Calculated properties

Task: estimate the r2SCAN+U, quasi-harmonic to first order result for Pt$_{2}$TiO$_{6}$ [No. 58].
Answer: mean linear thermal expansion at 300 K by r2SCAN+U 5.6 10⁻⁶/K, mean linear thermal expansion from 300 to 1000 K by r2SCAN+U 7.0 10⁻⁶/K, mean Grüneisen parameter at 300 K by r2SCAN+U 1.37 and thermal pressure coefficient at 300 K by r2SCAN+U 3.78 MPa/K

Q: What does r2SCAN+U, quasi-harmonic to first order give for Mg$_{15}$CoO$_{16}$ [No. 166]?
A: The mean linear thermal expansion at 300 K by r2SCAN+U is 10.9 10⁻⁶/K, the mean linear thermal expansion from 300 to 1000 K by r2SCAN+U is 13.1 10⁻⁶/K, the mean Grüneisen parameter at 300 K by r2SCAN+U is 1.60 and the thermal pressure coefficient at 300 K by r2SCAN+U is 5.29 MPa/K.